## gaseous CH3CCl3, name: 1,1,1-trichloroethane
G0W0@ωB97X-D3(BJ)//ωB97X-D3(BJ) results
binding energy of occupied level 1, counted from the highest, with levels of like energy grouped: 11.3 eV
binding energy of occupied level 2, counted from the highest, with levels of like energy grouped: 11.8 eV
binding energy of occupied level 3, counted from the highest, with levels of like energy grouped: 12.7 eV
binding energy of occupied level 4, counted from the highest, with levels of like energy grouped: 14.5 eV
binding energy of occupied level 5, counted from the highest, with levels of like energy grouped: 15.9 eV
binding energy of occupied level 6, counted from the highest, with levels of like energy grouped: 16.7 eV

## gaseous imidazole
G0W0@ωB97X-D3(BJ)//ωB97X-D3(BJ) results
binding energy of occupied level 1, counted from the highest, with levels of like energy grouped: 9.0 eV
binding energy of occupied level 2, counted from the highest, with levels of like energy grouped: 10.4 eV
binding energy of occupied level 3, counted from the highest, with levels of like energy grouped: 10.5 eV
binding energy of occupied level 4, counted from the highest, with levels of like energy grouped: 14.4 eV
binding energy of occupied level 5, counted from the highest, with levels of like energy grouped: 14.8 eV
binding energy of occupied level 6, counted from the highest, with levels of like energy grouped: 15.3 eV

## gaseous YCl3(NH3), name: amminetrichloroyttrium
G0W0@ωB97X-D3(BJ)//ωB97X-D3(BJ) results
remark: not checked against measurements
binding energy of occupied level 1, counted from the highest, with levels of like energy grouped: 11.1 eV
binding energy of occupied level 2, counted from the highest, with levels of like energy grouped: 11.5 eV
binding energy of occupied level 3, counted from the highest, with levels of like energy grouped: 12.0 eV
binding energy of occupied level 4, counted from the highest, with levels of like energy grouped: 12.4 eV
binding energy of occupied level 5, counted from the highest, with levels of like energy grouped: 14.4 eV
binding energy of occupied level 6, counted from the highest, with levels of like energy grouped: 19.2 eV

## gaseous SnHF2, name: difluorohydridotin
G0W0@ωB97X-D3(BJ)//ωB97X-D3(BJ) results
remark: not checked against measurements
binding energy of occupied level 1, counted from the highest, with levels of like energy grouped: 10.2 eV
binding energy of occupied level 2, counted from the highest, with levels of like energy grouped: 13.2 eV
binding energy of occupied level 3, counted from the highest, with levels of like energy grouped: 13.9 eV
binding energy of occupied level 4, counted from the highest, with levels of like energy grouped: 14.1 eV
binding energy of occupied level 5, counted from the highest, with levels of like energy grouped: 14.5 eV
binding energy of occupied level 6, counted from the highest, with levels of like energy grouped: 14.9 eV

## gaseous GaCpMe2, name: (cyclopentadienyl)dimethylgallium
G0W0@ωB97X-D3(BJ)//ωB97X-D3(BJ) results
binding energy of occupied level 1, counted from the highest, with levels of like energy grouped: 8.4 eV

## gaseous SnH(NMe2), name: (dimethylamido)hydridotin
G0W0@ωB97X-D3(BJ)//ωB97X-D3(BJ) results
binding energy of occupied level 1, counted from the highest, with levels of like energy grouped: 8.6 eV

## gaseous AlMeCl2, name: dichloro(methyl)aluminium
G0W0@ωB97X-D3(BJ)//ωB97X-D3(BJ) results
binding energy of occupied level 1, counted from the highest, with levels of like energy grouped: 11.5 eV

## gaseous IrMe2, name: dimethyliridium
G0W0@ωB97X-D3(BJ)//ωB97X-D3(BJ) results
remark: not checked against measurements
binding energy of occupied level 1, counted from the highest, with levels of like energy grouped: 7.9 eV
binding energy of occupied level 2, counted from the highest, with levels of like energy grouped: 8.2 eV
binding energy of occupied level 3, counted from the highest, with levels of like energy grouped: 8.5 eV
binding energy of occupied level 4, counted from the highest, with levels of like energy grouped: 8.7 eV
binding energy of occupied level 5, counted from the highest, with levels of like energy grouped: 9.2 eV
binding energy of occupied level 6, counted from the highest, with levels of like energy grouped: 11.3 eV

## gaseous AgCl(NH3), name: amminechlorosilver
G0W0@ωB97X-D3(BJ)//ωB97X-D3(BJ) results
remark: not checked against measurements
binding energy of occupied level 1, counted from the highest, with levels of like energy grouped: 9.2 eV
binding energy of occupied level 2, counted from the highest, with levels of like energy grouped: 9.5 eV
binding energy of occupied level 3, counted from the highest, with levels of like energy grouped: 11.6 eV
binding energy of occupied level 4, counted from the highest, with levels of like energy grouped: 12.1 eV
binding energy of occupied level 5, counted from the highest, with levels of like energy grouped: 15.0 eV
binding energy of occupied level 6, counted from the highest, with levels of like energy grouped: 19.0 eV